Simulation summary

One HCl molecule in a-GeS₂ (at one cell's bottleneck, in a ring of 12 Ge and 12 S atoms, centred 2.68 Å from the nearest atom of the undisturbed glass, closest contact H to S 2.26 Å) was studied in rev-vdW-DF2 on r2SCAN+rVV10 geometries (remark: not checked against measurements; a learned potential made the glass; for the intact gas, which may also react with the glass; the top is approximate, as no saddle converged), where its bottleneck energy of the easiest permeation path through the glass, relative to the permeant in vacuum equals 0.06 eV and its diffusion barrier (highest point on the lowest-barrier path through the glass, relative to the lowest-energy site) equals 0.51 eV.
Within r2SCAN on r2SCAN+rVV10 geometries, one Kr atom in amorphous SnO2 (at one cell's bottleneck, in a ring of 5 Sn and 5 O atoms, centred 1.56 Å from the nearest atom of the undisturbed glass, closest contact Kr to O 2.45 Å) (remark: not checked against measurements; a learned potential made the glass; bonds of the glass change; a lower path may be missing) is found to have a bottleneck energy of the easiest permeation path through the glass, relative to the permeant in vacuum of 6.38 eV and a diffusion barrier (highest point on the lowest-barrier path through the glass, relative to the lowest-energy site) of 3.57 eV.